{"compound": "NaBiS2", "space_group": "I41/amd", "method": "DFT-LDA", "a [Å]": 5.576, "c-axis lattice parameter [Å]": 11.44, "ρ [g/cm³]": 5.530, "average nearest-neighbor distance [Å]": 2.783, "average distance between S and its 6 nearest neighbours [Å]": 2.813}
{"compound": "Cd2HgS3", "space_group": "P3m1, trigonal", "system": "neutral antisite mercury on the sulfur sublattice (site 1 of 6), 36-atom cell, from the pure elements", "method": "DFT (PBEsol)", "remark": "doubtful", "E_f [eV]": 1.87}
{"compound": "InGa2PAs2", "space_group": "P3m1, trigonal", "system": "(11-20) surface, 6.1 Å film", "method": "r2SCAN meta-GGA", "valence band maximum below the vacuum level [eV]": 5.36}
{"compound": "RbKSn2O3", "space_group": "R-3m, rhombohedral", "system": "neutral antisite potassium on the rubidium sublattice, under +1% of biaxial strain in the (0001) plane (on the ordered crystal's own axes), 28-atom cell, from the pure elements", "method": "LAK", "remark": "doubtful: it includes the strain energy of another functional's geometry", "E_f [eV]": -0.07}
{"compound": "FeCoPd", "space_group": "I4mm, tetragonal", "system": "(100) surface, 4.2 Å film", "method": "EAM (force field)", "γ_surf [J/m^2]": 1.95}
{"compound": "SnSi4C5", "space_group": "P3m1", "system": "N substituting for C (site 4 of 5), 20% N", "method": "PBE+D3", "calculated width of the largest electronic gap close to EF [eV]": 0.307, "calculated HOMO-LUMO gap [eV]": 0.000}
{"compound": "LaSi2NbO8", "space_group": "I-4m2, tetragonal", "system": "(100) surface, 10.3 Å film", "method": "DFT (PBE)", "valence band maximum below the vacuum level [eV]": 7.02}
{"compound": "ordered Al0.5In0.5P", "space_group": "P-4m2, tetragonal", "method": "DFT (PBE)", "V/N [A^3/atom]": 23.4}
{"compound": "ordered PbS0.5Se0.25Te0.25", "space_group": "C2/m, monoclinic", "system": "(100) surface, 21.1 Å film", "method": "DFT (PBE)", "electron affinity χ [eV]": 4.41}
{"compound": "stranskiite (CuZn2As2O8)", "system": "(001) surface, 18.8 Å film", "method": "PBE+D3(BJ)", "electron affinity χ [eV]": 5.55}
{"compound": "ordered W0.5Mo0.5S2", "space_group": "P-6m2, hexagonal", "system": "iodine dopant on a sulfur site (next to 3 W), 1 in 16", "method": "DFT-LDA", "remark": "doubtful: it includes the strain energy of another functional's geometry", "ΔE_sub [eV]": 2.35}
{"compound": "ordered Ge0.125Si0.875", "space_group": "Pm, monoclinic", "system": "neutral germanium vacancy, 32-atom cell, Ge-rich", "method": "DFT-LDA", "remark": "doubtful: it includes the strain energy of another functional's geometry", "E_f [eV]": 3.69}
{"compound": "ordered Mg0.5Zn0.5O", "space_group": "Pmmn, orthorhombic", "system": "sodium dopant on a magnesium site (site 2 of 2), 25% Na", "method": "r2SCAN meta-GGA", "a [Å]": 3.011, "unit cell dimension b [Å]": 4.235, "c-axis lattice parameter [Å]": 12.16, "mean dopant–neighbour distance over the 6 closest atoms [Å]": 2.235, "relative change in mean atomic volume [%]": 1.805}
{"compound": "NbO2", "space_group": "C2/m, monoclinic", "system": "(100) surface, 12.2 Å film", "method": "MACE-MPA-0 (machine-learned potential)", "γ_surf [J/m^2]": 1.03}
{"compound": "Co2ZrSi2", "space_group": "I4/mmm", "system": "(100) surface, 7.4 Å film", "method": "r2SCAN meta-GGA", "calculated band gap Eg [eV]": 0.00}
{"compound": "Si5Ge2C", "space_group": "P-42m", "method": "PET-OMAD-S (machine-learned potential)", "polycrystalline transverse sound velocity [km s⁻¹]": 3.769, "elastic-constant Debye temperature TD [K]": 480.8}
{"compound": "rock-salt NbC", "space_group": "Fm-3m", "system": "(001) surface, 13.4 Å film", "method": "DFT-LDA", "remark": "doubtful: it includes the strain energy of another functional's geometry", "γ_surf [J/m^2]": 1.83, "measured": "NbC (Fm-3m): mean surface energy = 2.35 J/m²"}
{"compound": "HfWVC3", "space_group": "P3m1, trigonal", "method": "DFT (PBE)", "a [Å]": 3.126, "c-axis lattice parameter [Å]": 7.535, "ρ [g/cm³]": 11.70, "average nearest-neighbor distance [Å]": 2.171, "minimum interatomic distance [Å]": 2.116}
{"compound": "TiAl2", "space_group": "Cmcm, orthorhombic", "system": "neutral aluminum vacancy (next to 6 Al and 6 Ti), 36-atom cell, Ti-rich", "method": "PET-OMat-S (machine-learned potential)", "E_f [eV]": 1.78}
{"compound": "Pd", "space_group": "Fm-3m, cubic", "system": "(001) surface, 9.8 Å film", "method": "revPBE", "density of states within about 0.2 eV of the Fermi energy [states/eV per atom]": 2.113}
{"compound": "ordered Ge0.5Si2.5N4", "space_group": "I-4, tetragonal", "system": "oxygen dopant on a nitrogen site (next to 1 Ge and 2 Si), 1 in 16", "method": "PBE0@PBE", "calculated width of the largest electronic gap close to EF [eV]": 1.942, "calculated HOMO-LUMO gap [eV]": 1.800, "total spin moment ms of the cell [μ_B]": 0.985, "maximum site-projected spin moment [μ_B]": 0.221}
{"compound": "Mo4S3Se5", "space_group": "P3m1", "system": "P substituting for S (site 1 of 3), 1 in 9", "method": "DFT (PBE)", "calculated HOMO-LUMO gap [eV]": 0.000}
{"compound": "alpha-Ga2O3", "system": "(0001) surface, 9.1 Å film", "method": "revTPSS", "calculated band gap Eg [eV]": 2.73, "measured": "bulk Ga2O3 (α, corundum, R-3c): band gap = 5.1 eV"}
{"compound": "B20 MnSi", "space_group": "P213, cubic", "system": "(001) surface, 4.5 Å film", "method": "AM05", "calculated band gap Eg [eV]": 0.00, "measured": "bulk MnSi (P213): band gap = 0 eV (a metal, no gap)"}
{"compound": "Ba2F2BrCl", "space_group": "P4mm, tetragonal", "system": "oxygen dopant on a chlorine site, 1 in 4", "method": "PBE+D3(BJ)", "total spin moment ms of the cell [μ_B]": 1, "maximum site-projected spin moment [μ_B]": 0.976}
{"compound": "MgHgZn3S5", "space_group": "R3m", "method": "PET-OMAD-S (machine-learned potential)", "bulk modulus B0 [GPa]": 66}
{"compound": "In2GaPAs2", "space_group": "Cm, monoclinic", "method": "DFT (PBEsol)", "minimum interatomic distance [Å]": 2.355}
{"compound": "TaWN2", "space_group": "P-6m2", "method": "DFT (PBE)", "formation energy per atom [eV/atom]": -0.59}
{"compound": "MoSSe", "space_group": "P3m1, trigonal", "system": "neutral molybdenum interstitial, 36-atom cell, from the pure elements", "method": "r2SCAN meta-GGA", "remark": "doubtful: it includes the strain energy of another functional's geometry", "E_f [eV]": 3.64}
{"compound": "ordered HfTa1.5Nb1.5C4", "space_group": "P1, triclinic", "system": "neutral carbon vacancy (site 5 of 8), 32-atom cell", "method": "r2SCAN meta-GGA", "average outward breathing displacement of the defect's nearest neighbours [Å]": 0.065, "maximum host-atom displacement [Å]": 0.096}
{"compound": "TiMoC2", "space_group": "R-3m, rhombohedral", "system": "boron dopant on a carbon site, 1 in 14", "method": "DFT (PBEsol)", "density of states within about 0.4 eV of the Fermi energy [states/eV per atom]": 0.349}
{"compound": "MgPbO2", "space_group": "P4mm, tetragonal", "system": "two-dimensional crystal, 2 layers", "method": "r2SCAN+rVV10", "remark": "doubtful", "electron affinity χ [eV]": 2.05}